Calculations on the reaction C4H12NOSi* + H2O → C4H13NOSi + OH* at a full inhibitor layer of bis(dimethylamino)dimethylsilane (bound by SiMe2(NMe2)2 + H* → SiC4H12N* + C2H7N; 2.3 per nm²) on hydroxylated monoclinic ZrO2(-111) with 4.5 bridging OH nm⁻² (at a gas pressure of 10 Pa, in a 1.33 nm² simulation cell) with transition-state theory on r2SCAN+rVV10 (remark: this method missed its lab check on layers' densities and losses; a higher saddle may lie on the way) yield an Arrhenius parameter E_a for the rate constant from the adsorbed state at 250 °C of 1.43 eV, a log10 of the frequency factor for reaction of the adsorbed molecule in s⁻¹ at 250 °C of 12.7, a log10 of the first-order rate constant for reaction of the adsorbed species, in s⁻¹, at 250 °C of -1.1, a log10 of the backward rate constant (s⁻¹) at 250 °C of 3.8 and a log10 of the probability of reaction per gas-surface collision at 250 °C of -8.6. With ωB97X-D3(BJ), we obtain for gaseous B(tBu)Cl2 (name: (tert-butyl)dichloroborane) a charge on the B atom from Hirshfeld population analysis (HPA) of 0.17 e, a sum of Hirshfeld atomic charges over the CMe₃ group of -0.03 e and a Hirshfeld (stockholder) charge of each Cl atom of -0.07 e. Calculations on an O atom (bonded to 1 Ga and 2 Zn at 1.85 to 2.03 Å) in amorphous multicomponent oxide with In, Ga and Zn cations in a mole ratio of 1:1:2 (defect-free, melt-quenched sample 2) with r2SCAN with semicore states (remark: such values missed their lab check; a learned potential made the glass) yield a C_Q (e²qQ/h) of ¹⁷O of -3.40 MHz. With ωB97M-V/C-PCM//B3LYP-D4, we obtain for the solution-phase reaction Si(CH3)2(NH2)(NHSiH3) + HF → SiF(CH3)2(NH2) + SiH3(NH2) (solvent: water) (non-ionized species at 1 mol·L⁻¹ in pure water, solvent not modeled explicitly) (remark: checked against only a few measurements) a free-energy change ΔG from reactants to products at 25 °C of -88.5 kJ/mol. Calculations on an In atom (bonded to 5 O at 2.04 to 2.19 Å; 3.1 Å from the defect's centre; 3.4 Å into the amorphous InGa3Zn2O8 from the interface) at C on O's site with added H (charge +4; spin moment 1 μB; 1.0 Å into the amorphous InGa3Zn2O8 from the interface) in a stack of a-HfO2 on a-InGa3Zn2O8 with r2SCAN ΔSCF on HSE06 geometries (remark: atoms' shifts narrowly missed their lab check; one small model of the interface; the mean of any spin-split line; includes a wider rearrangement of the stack; atoms move off their sites; a lower structure may be missing) yield an In 3d chemical shift from the average binding energy in the bulk-like region of the amorphous InGa3Zn2O8 in the absence of the defect of 0.56 eV. Calculations on the splitting of a free BH(OH) molecule into neutral B(OH) and H fragments with B2GP-PLYP-D3(BJ)//ωB97X-D3(BJ) (remark: not checked against measurements) yield a BDE at 0 K of 2.39 eV. Calculations on an isolated pair of neutral Sn and Sb atoms (lowest electronic state found, the interaction energy over the bare nuclei's repulsion) with scalar-relativistic r2SCAN (remark: not checked against measurements) yield a screening function of the repulsive pair potential at 0.8 Å of 0.0159, a screening function of the repulsive pair potential at 0.9 Å of 0.0114, a screening function of the repulsive pair potential at 1 Å of 0.00804, a screening function of the repulsive pair potential at 1.1 Å of 0.00562, a screening function of the repulsive pair potential at 1.2 Å of 0.00393 and a screening function of the repulsive pair potential at 1.3 Å of 0.00276. With DD-RSH-CAM, we obtain for Si on P's site in zinc-blende GaP (F-43m) (remark: this method missed its lab check on levels) a luminescence band width at room temperature for capture of an electron by the defect with charge 0 of 0.26 eV. Calculations on the first transition state (TS1) in the aqueous reaction of F⁻ with Si(NH2)3-N(CH3)2 (SiCN model cluster, Si-N scission) (3 further explicit waters, etchant at 1 mol/L, associative path; at this point: Si-F forms) with B3LYP-D4/C-PCM yield a Si–N distance to the leaving group of 1.789 Å, an imaginary frequency magnitude of 140 cm⁻¹, a length of the forming Si–F bond of 2.383 Å and an attack angle relative to the bond to the leaving group of 179 deg. With rev-vdW-DF2, we obtain for loss of H from the side group of cyclo[C(C(C)(CH3))CHCHC(CO)CHCH]* to the surface, giving cyclo[C(C(C)(CH2))CHCHC(CO)CHCH]* + H*, on Ru(10-11) a breaking C-H bond distance at the TS of 1.44 Å, an imaginary frequency of the transition state (magnitude, rigid slab) of 799 cm⁻¹, a net charge on the adsorbate at the saddle point (Bader partitioning) of -1.66 e and a ΔE_ZPE‡ for the forward reaction of -0.16 eV. With rev-vdW-DF2, we obtain for AlH2(acac) adsorbed on Ir(111) (acac: acetylacetonate) (remark: a bond is so stretched that an adsorbate may be little more than its pieces) a ZPE change on adsorption of 0.04 eV, a q_ads (Bader) of 1.08 e, a work function shift on adsorption at 1 adsorbate per 1.03 nm² of -1.86 eV and a highest unscaled harmonic adsorbate frequency ω_max of 3120 cm⁻¹. With RPBE//rev-vdW-DF2, we obtain for the reaction H2* + Cl* → HCl* + H* on Rh(111) precovered with 7.0 Cl per nm² (1.01 nm² cell) an energy barrier measured from the isolated adsorbed reactants of 0.94 eV and an activation barrier for the back reaction starting from separately adsorbed products of 1.38 eV. Calculations on BaNb4O6 (P4/mmm) (r2SCAN structure) with r2SCAN with spin–orbit coupling + Boltzmann transport with a constant mean free path (remark: the same calculation in r2SCAN missed its lab check) yield an ordinary low-field Hall coefficient R_H for B ∥ a at 295 K (negative for electrons) of -1.39 ×10⁻¹⁰ m³/C, a normal Hall coefficient at 295 K in a weak magnetic field parallel to c (negative for n-type conduction) of 0.505 ×10⁻¹⁰ m³/C and a low-field ordinary Hall constant at 295 K, averaged over field directions (positive if hole-like) of -0.758 ×10⁻¹⁰ m³/C. With transition-state theory on rev-vdW-DF2//r2SCAN+rVV10 (no better than guessing on published processes), we obtain for the initial uptake of GeH4 with no inhibitor on bare (100)-oriented Si substrate with p(2×2)-ordered buckled dimers vs. an a-HfO2 substrate with 6.7 surface OH groups/nm² (precursor partial pressure 10 Pa) (remark: this method missed its lab check on sticking probabilities; first steps on ideal surfaces, not a film's selectivity; one patch of a glass that a learned potential made; the limits are for a further step that takes 1 s or no time; this approach missed its lab check on selectivity; uptake on bare Si may be too low) a lower bound on log10 of the ratio of the uptake rate on bare Si to that on HfO2 at 400 °C of 5.7, a lower bound on log10 of the ratio of the uptake rate on bare Si to that on HfO2 at 500 °C of 5.1, a lower bound on log10 of the ratio of the uptake rate on bare Si to that on HfO2 at 600 °C of 3.8, a log10 uptake rate ratio (bare Si/HfO2, 400 °C, upper bound) of 10.5, a log10 uptake rate ratio (bare Si/HfO2, 500 °C, upper bound) of 9.2 and a log10 uptake rate ratio (bare Si/HfO2, 600 °C, upper bound) of 7.4. Calculations on the first transition state in the aqueous cleavage of the Si-O bond of Si(OH)2F-OSiH3 (a cluster model of SiO2) by water (helped by H2PO4⁻) (3 further explicit waters, etchant at 1 mol/L, associative path; at this point: Si-O forms) with B3LYP-D4/C-PCM yield a Si–O distance to the leaving group of 1.634 Å, an imaginary frequency magnitude of 140 cm⁻¹, a length of the forming Si–O bond of 2.276 Å and an attack angle relative to the bond to the leaving group of 80 deg. With transition-state theory on r2SCAN+rVV10, we obtain for diethylzinc adsorbed on clean Mo(110) (at a gas pressure of 10 Pa, in a 1.12 nm² simulation cell) a log10 of the equilibrium fractional coverage by the intact molecule at 250 °C, ignoring reactions of 0.0.